DFT results

Task: estimate the r2SCAN result for a neutral titanium antisite on the ruthenium site in Ti3Ru2Cu in P4/mmm (24-atom cell, from the pure elements).
Answer: defect formation enthalpy ΔHf 2.16 eV

Q: What does r2SCAN+D3(BJ)-ATM give for Cd3Zn2TeSe4 in Cm?
A: The atomic volume is 26.9 Å3/atom.

Q: What does r2SCAN give for the (110) surface of WCr3 in Fm-3m (8.2 Å film)?
A: The near-Fermi-level density of states (DOS, window half-width ≈ 0.2 eV) is 0.958 states/eV per atom.

Q: What does HSE06 give for a film with its surfaces parallel to the (010) planes of IrRh2In3 (about 13 Å thick ({110} on the underlying cubic axes), with Ga for the outermost In)?
A: The work function φ is 4.67 eV.

Task: estimate the HSE12s result for Fe2NiB2 in P4/mbm.
Answer: near-Fermi-level density of states (DOS, window half-width ≈ 0.4 eV) 0.195 states/eV per atom, spin polarization near the Fermi level -36.91 % and largest local magnetic moment (spin contribution) 3.010 Bohr magnetons

Task: estimate the SG4 result for zinc incorporated on the silicon sublattice in NiSi (nickel monosilicide) in Pmmn (1 in 16).
Answer: substitution energy 0.57 eV

Q: What does HISS give for the (110) Ra2LuMoO6 surface in Fm-3m (5.9 Å film)?
A: The work function φ is 3.17 eV.

Task: estimate the PBEsol result for Mg4Cd6SeS3Te6 in C2.
Answer: atomic volume 30.2 Å3/atom

Task: estimate the PBEsol result for Sc8MnFeAl6 in I4/mmm.
Answer: ΔEf -0.38 eV per atom

Task: estimate the PBEsol result for the (010) Y6Zn5Al surface in Cmmm (22.5 Å film).
Answer: near-Fermi-level density of states (DOS, window half-width ≈ 0.2 eV) 0.917 states/eV per atom

Task: estimate the LAK result for a neutral vacant fluorine site in SrCrF4 in I4/mcm (24-atom cell, from the pure elements) (remark: doubtful: it includes the strain energy of another functional's geometry).
Answer: defect formation enthalpy ΔHf 6.21 eV

Task: estimate the HSE06 result for a neutral vacant phosphorus site (next to 1 Al, 2 Ga and 1 P) in GaAlP2 in P21/m (32-atom cell, from the pure elements) (remark: doubtful: it includes the strain energy of another functional's geometry).
Answer: defect formation enthalpy ΔHf 2.90 eV